formula, space group, system, functional, remark, result, expt.
CsBr2Cl, Pnma, -, DD-r²SCANH with spin-orbit coupling, -, energy by which the lowest direct gap exceeds the band gap with the DD-r2SCANH functional 0.04 eV, -
CsCuHfS3, Cmcm, -, DFT (r2SCAN), -, magnetic moment 0.00 μ_B/atom, -
SnI2, Pmmn, start: r²SCAN, GW (G0W0 from r²SCAN), -, theoretical energy band gap 2.20 eV, SnI2 (C2/m): band gap 2.4 eV
La2CoNiGa, Imm2, -, DFT (r2SCAN), -, theoretical energy band gap 0.00 eV, -
Cs2TeI2Cl4, I4/mmm, -, "r²SCAN+rVV10 with independent particles and HSE06's gap, at long wavelengths", -, long-wavelength birefringence in the independent-particle approximation 0.449; zero-frequency IPA refractive index n(0) 2.23, -
LiRaF3, Pm-3m, -, r²SCAN+rVV10, -, magnetic moment 0.00 μ_B/atom, -
CsLiWO4, P63, -, DFT (r2SCAN), -, theoretical density 4.55 g/cm^3; ΔE vs. competing phases -20 meV/atom; cohesive energy per atom 5.50 eV per atom, -
Cs2ZnBr4, Pnma, -, DFT (r2SCAN), -, high-frequency dielectric constant 2.90, -
TiOBr2, Imm2, -, hybrid DFT (HSE06), -, theoretical minimum direct band gap 2.76 eV, -
ThCoSb, P63mc, -, DFT (r2SCAN), the magnetic order is undecided, "maximum local magnetic moment 0.68 μ_B; saturation magnetization 0.00 T; abs(P(EF)) 0.0 %; lowest energy among non-FM spin configurations, referenced to FM -3 meV per magnetic atom", -
La2RuI, R-3m, -, r²SCAN+rVV10, -, majority-minus-minority spin polarisation of the current 0.0 %; rms Fermi velocity 4.63 10⁵ m/s; minimum plasma energy ħω_p over all directions 1.94 eV; ρ0λ 24.7 10⁻¹⁶ Ω m²; minimum ρλ over the transport axes 19.5 10⁻¹⁶ Ω m²; ρ × λ (worst-case axis) 52.7 10⁻¹⁶ Ω m², -
PaRh2Cu, P4/mmm, -, DFT (PBEsol), -, enthalpy of formation -0.70 eV per atom, -
KIrSnH6, R3m, -, DFT (r2SCAN), -, enthalpy of formation -0.17 eV per atom, -
LiB6C, Amm2, -, the Wannier-Mott model (on r²SCAN's masses and permittivity), -, a_exc (Wannier-Mott) 17.8 Å; Eb (Wannier-Mott) 0.057 eV, -
K3BP2, Immm, -, hybrid DFT (HSE06), -, theoretical energy band gap 2.29 eV, -
Ga2GeTe, Pmc21, -, r²SCAN+rVV10, -, magnetic moment 0.00 μ_B/atom, -